{"compound": "Pd6SbTe2", "space_group": "I4mm", "system": "at 2.5 GPa", "method": "r²SCAN-L", "density of states within about 0.2 eV of the Fermi level [states/eV per atom]": 0.544}
{"compound": "ordered Sr0.5Ca0.5Ni4Sn2", "space_group": "I422, #97", "system": "+2.4% equibiaxial strain in (110), other strain components zero", "method": "TPSS", "density of states within about 0.4 eV of the Fermi level [states/eV per atom]": 0.794}
{"compound": "BiBa2H", "space_group": "P4/nmm, #129", "method": "HSE", "density [g/cm³]": 6.067, "mean distance to the nearest neighbour [Å]": 2.890, "lattice constant a [Å]": 5.196, "lattice constant c [Å]": 9.825, "mean distance from the Bi site to its 14 nearest neighbours [Å]": 3.829}
{"compound": "Al2Rh4FeAg", "space_group": "P4/mmm, #123", "method": "r²SCAN", "volume [Å³ per atom]": 13.9}
{"compound": "Ac2SeTeBr2", "space_group": "P-3m1, #164", "method": "HSE", "formation energy [eV per atom]": -1.92}
{"compound": "CO2", "space_group": "Pnma, #62", "system": "at a pressure of 3 GPa", "method": "rVV10", "lowest optical phonon at the zone centre (negative if imaginary) [cm⁻¹]": 60.85}
{"compound": "InMnTi2", "space_group": "P4/mmm, #123", "system": "at a pressure of 4 GPa", "method": "MS-B86bl", "volume [Å³ per atom]": 15.5}
{"compound": "HfMg2GeO6", "space_group": "R3, #146", "system": "[0001] axis strained uniaxially by +3.6%", "method": "r²SCAN", "electron effective mass [electron masses]": 0.47}